Formula & Symmetry & Theory & Result & experiment \\
\hline
SrHg2In2 & I4/mmm & r2SCAN & ρ_calc 8.74 g cm⁻³; energy relative to competing phases -6 meV/atom; total density of states (TDOS) at E_F 0.38 per eV per atom & - \\
Sb₂TeBr & R-3m, rhombohedral & r²SCAN+rVV10 & ρ_calc 5.54 g cm⁻³; energy relative to competing phases 29 meV/atom; cohesive energy E_c 2.66 eV/atom & - \\
CaCdSn₂As₄ & I-4, tetragonal & r²SCAN+rVV10 & ρ_calc 4.82 g cm⁻³; energy relative to competing phases 109 meV/atom; cohesive energy E_c 3.19 eV/atom & - \\
MnIrO₄ & I4₁md, tetragonal & r2SCAN & ρ_calc 8.66 g cm⁻³; energy relative to competing phases 18 meV/atom; cohesive energy E_c 5.08 eV/atom & - \\
YPdPb & P-62m & r2SCAN & ρ_calc 9.84 g cm⁻³; energy relative to competing phases -65 meV/atom; cohesive energy E_c 4.49 eV/atom; total density of states (TDOS) at E_F 0.31 per eV per atom & - \\
HfMnGe & P-62m, hexagonal & r2SCAN & ρ_calc 10.24 g cm⁻³; energy relative to competing phases -130 meV/atom; cohesive energy E_c 5.15 eV/atom; total density of states (TDOS) at E_F 0.39 per eV per atom & - \\
Y₅AsSe₄ & Immm, orthorhombic & r²SCAN+rVV10 & ρ_calc 5.83 g cm⁻³; energy relative to competing phases 6 meV/atom; cohesive energy E_c 5.58 eV/atom; total density of states (TDOS) at E_F 0.45 per eV per atom & - \\
BaY₂ZnO₅ & I4/mcm, tetragonal & r2SCAN & ρ_calc 6.26 g cm⁻³; energy relative to competing phases 31 meV/atom; cohesive energy E_c 6.02 eV/atom & - \\
TaRh₂ & Pnma, orthorhombic & r2SCAN & ρ_calc 14.17 g cm⁻³; energy relative to competing phases 12 meV/atom; cohesive energy E_c 6.90 eV/atom; total density of states (TDOS) at E_F 0.42 per eV per atom & - \\
Y5MgTe4 & I4/m & r²SCAN+rVV10 & ρ_calc 5.56 g cm⁻³; energy relative to competing phases 83 meV/atom; cohesive energy E_c 4.54 eV/atom; total density of states (TDOS) at E_F 0.36 per eV per atom & - \\
ScNiGa₃ & Pnma, orthorhombic & r2SCAN & ρ_calc 6.55 g cm⁻³; energy relative to competing phases 33 meV/atom; cohesive energy E_c 3.99 eV/atom; total density of states (TDOS) at E_F 0.39 per eV per atom & - \\
Fe₃S & I-4, tetragonal & r2SCAN & ρ_calc 6.75 g cm⁻³; energy relative to competing phases 191 meV/atom; cohesive energy E_c 4.32 eV/atom; total density of states (TDOS) at E_F 0.35 per eV per atom & density 7.033 g/cm³ (Cr3P type, 298 K) \\